Crystal, System, Functional, Remark, Total electron-impact ionization cross section at 12 eV [Å²], Total electron-impact ionization cross section at 15 eV [Å²], Total electron-impact ionization cross section at 20 eV [Å²], Total electron-impact ionization cross section at 30 eV [Å²], Total electron-impact ionization cross section at 50 eV [Å²], Total electron-impact ionization cross section at 70 eV [Å²]
gaseous IrO3, name: iridium trioxide, binary-encounter-Bethe (BEB) theory on Hartree-Fock orbitals with an ωB97M-V threshold, not checked against measurements; its ionization threshold is unsure; Hartree-Fock's electronic state may differ from DFT's, 0.0427, 0.398, 1.63, 4.11, 6.57, 7.48
gaseous BCl2Br, name: bromodichloroborane, binary-encounter-Bethe (BEB) theory on Hartree-Fock orbitals with an ωB97M-V threshold, not checked against measurements, 0.127, 1.32, 4.07, 7.80, 10.7, 11.2
gaseous SnCl3(OAc), name: (acetato)trichlorotin, binary-encounter-Bethe (BEB) theory on Hartree-Fock orbitals with an ωB97M-V threshold, not checked against measurements, 0.112, 1.55, 5.48, 11.5, 16.8, 18.1
gaseous VO(OMe)3, name: trimethoxooxovanadium, binary-encounter-Bethe (BEB) theory on Hartree-Fock orbitals with an ωB97M-V threshold, not checked against measurements; Hartree-Fock's electronic state may differ from DFT's, 0.185, 1.09, 3.95, 9.26, 14.4, 16.1
gaseous HfCl2(OH)2, name: dichlorodihydroxohafnium, binary-encounter-Bethe (BEB) theory on Hartree-Fock orbitals with an ωB97M-V threshold, not checked against measurements; Hartree-Fock's electronic state may differ from DFT's, 0.0702, 1.23, 4.27, 8.46, 12.0, 12.9
gaseous ZrCl3(OtBu), name: (tert-butoxo)trichlorozirconium, binary-encounter-Bethe (BEB) theory on Hartree-Fock orbitals with an ωB97M-V threshold, not checked against measurements; Hartree-Fock's electronic state may differ from DFT's, 0.366, 2.33, 7.91, 15.8, 22.5, 24.1
gaseous ZnCl(hfac), name: chloro(hexafluoroacetylacetonato)zinc, binary-encounter-Bethe (BEB) theory on Hartree-Fock orbitals with an ωB97M-V threshold, not checked against measurements, 0.156, 1.18, 3.44, 9.00, 15.6, 18.3
gaseous CF2BrCF2Br, "name: 1,2-dibromotetrafluoroethane", binary-encounter-Bethe (BEB) theory on Hartree-Fock orbitals with an ωB97M-V threshold, not checked against measurements, 0.0775, 1.24, 3.46, 7.41, 11.4, 12.8
gaseous PO2, name: phosphorus dioxide, binary-encounter-Bethe (BEB) theory on Hartree-Fock orbitals with an ωB97M-V threshold, not checked against measurements, 0.0121, 0.172, 1.01, 2.66, 4.27, 4.84
gaseous POF2, name: difluorooxophosphorus, binary-encounter-Bethe (BEB) theory on Hartree-Fock orbitals with an ωB97M-V threshold, not checked against measurements, 0.0234, 0.172, 0.762, 2.38, 4.26, 5.05
gaseous c-C4HF7, name: heptafluorocyclobutane, binary-encounter-Bethe (BEB) theory on Hartree-Fock orbitals with an ωB97M-V threshold, not checked against measurements; its ionization threshold is unsure, 0.00194, 0.165, 0.834, 4.09, 8.53, 10.6
gaseous BMe2Br, name: bromodimethylborane, binary-encounter-Bethe (BEB) theory on Hartree-Fock orbitals with an ωB97M-V threshold, not checked against measurements, 0.372, 1.55, 4.33, 8.12, 11.1, 11.5
gaseous Sn(OH)4, name: tetrahydroxotin, binary-encounter-Bethe (BEB) theory on Hartree-Fock orbitals with an ωB97M-V threshold, not checked against measurements, 0.0176, 0.395, 2.14, 5.31, 8.38, 9.46
gaseous NiCl2(OH2), name: aquadichloronickel, binary-encounter-Bethe (BEB) theory on Hartree-Fock orbitals with an ωB97M-V threshold, not checked against measurements; Hartree-Fock's electronic state may differ from DFT's, 0.173, 1.67, 4.10, 7.50, 10.4, 11.2
gaseous FeH2, name: iron dihydride, binary-encounter-Bethe (BEB) theory on Hartree-Fock orbitals with an ωB97M-V threshold, not checked against measurements; Hartree-Fock's electronic state may differ from DFT's, 0.325, 1.13, 2.24, 3.57, 4.39, 4.46
gaseous NiHF, name: fluorohydridonickel, binary-encounter-Bethe (BEB) theory on Hartree-Fock orbitals with an ωB97M-V threshold, not checked against measurements; its ionization threshold is unsure; Hartree-Fock's electronic state may differ from DFT's, 0.0176, 0.295, 1.08, 2.39, 3.62, 4.08
gaseous ZrCl3(OiPr), name: trichloro(isopropoxo)zirconium, binary-encounter-Bethe (BEB) theory on Hartree-Fock orbitals with an ωB97M-V threshold, not checked against measurements; Hartree-Fock's electronic state may differ from DFT's, 0.324, 2.18, 7.26, 14.3, 20.3, 21.7
gaseous SiH2Br2, name: dibromosilane, binary-encounter-Bethe (BEB) theory on Hartree-Fock orbitals with an ωB97M-V threshold, not checked against measurements, 0.243, 1.87, 4.91, 8.63, 11.2, 11.3
gaseous HfMeCl3, name: trichloro(methyl)hafnium, binary-encounter-Bethe (BEB) theory on Hartree-Fock orbitals with an ωB97M-V threshold, not checked against measurements; Hartree-Fock's electronic state may differ from DFT's, 0.136, 1.41, 5.41, 10.5, 14.6, 15.4
gaseous WCl5(SH), name: pentachloro(sulfanyl)tungsten, binary-encounter-Bethe (BEB) theory on Hartree-Fock orbitals with an ωB97M-V threshold, not checked against measurements; Hartree-Fock's electronic state may differ from DFT's, 0.324, 2.40, 7.78, 15.1, 21.1, 22.2
gaseous RhO(OH)2, name: dihydroxooxorhodium, binary-encounter-Bethe (BEB) theory on Hartree-Fock orbitals with an ωB97M-V threshold, not checked against measurements; Hartree-Fock's electronic state may differ from DFT's, 0.135, 0.597, 2.12, 4.92, 7.67, 8.67
gaseous Si(O)H2, name: dihydridooxosilicon, binary-encounter-Bethe (BEB) theory on Hartree-Fock orbitals with an ωB97M-V threshold, not checked against measurements, 0.102, 0.560, 1.72, 3.48, 4.89, 5.22
gaseous AsH2(OEt), name: ethoxyarsine, binary-encounter-Bethe (BEB) theory on Hartree-Fock orbitals with an ωB97M-V threshold, not checked against measurements, 0.338, 1.36, 3.77, 7.38, 10.4, 11.0
gaseous RuH2F2, name: difluorodihydridoruthenium, binary-encounter-Bethe (BEB) theory on Hartree-Fock orbitals with an ωB97M-V threshold, not checked against measurements; Hartree-Fock's electronic state may differ from DFT's, 0.0348, 0.207, 1.33, 3.60, 5.77, 6.58
gaseous GeFBr, name: bromofluorogermylene, binary-encounter-Bethe (BEB) theory on Hartree-Fock orbitals with an ωB97M-V threshold, not checked against measurements, 0.308, 1.47, 3.30, 5.75, 7.56, 7.85
gaseous GaHBr2, name: dibromohydridogallium, binary-encounter-Bethe (BEB) theory on Hartree-Fock orbitals with an ωB97M-V threshold, not checked against measurements, 0.304, 2.10, 4.97, 8.32, 10.7, 10.9
gaseous WF5(NHMe), name: pentafluoro(methylamido)tungsten, binary-encounter-Bethe (BEB) theory on Hartree-Fock orbitals with an ωB97M-V threshold, not checked against measurements; Hartree-Fock's electronic state may differ from DFT's, 0.113, 0.382, 1.47, 5.25, 9.50, 11.3
gaseous BCl3(SMe2), name: trichloro(dimethyl sulfide)boron, binary-encounter-Bethe (BEB) theory on Hartree-Fock orbitals with an ωB97M-V threshold, not checked against measurements, 0.518, 2.64, 7.17, 13.7, 19.0, 20.0
gaseous POBr3, name: tribromooxophosphorus, binary-encounter-Bethe (BEB) theory on Hartree-Fock orbitals with an ωB97M-V threshold, not checked against measurements, 0.129, 1.79, 5.20, 9.84, 13.6, 14.3
gaseous WF5(OSiMe3), name: pentafluoro(trimethylsiloxo)tungsten, binary-encounter-Bethe (BEB) theory on Hartree-Fock orbitals with an ωB97M-V threshold, not checked against measurements; Hartree-Fock's electronic state may differ from DFT's, 0.148, 0.759, 3.54, 9.89, 16.3, 18.6
gaseous HCHO, name: formaldehyde, binary-encounter-Bethe (BEB) theory on Hartree-Fock orbitals with an ωB97M-V threshold, not checked against measurements, 0.0901, 0.341, 0.949, 2.16, 3.36, 3.75
gaseous CF3I, name: trifluoroiodomethane, binary-encounter-Bethe (BEB) theory on Hartree-Fock orbitals with an ωB97M-V threshold, not checked against measurements, 0.554, 1.59, 3.06, 5.55, 7.87, 8.56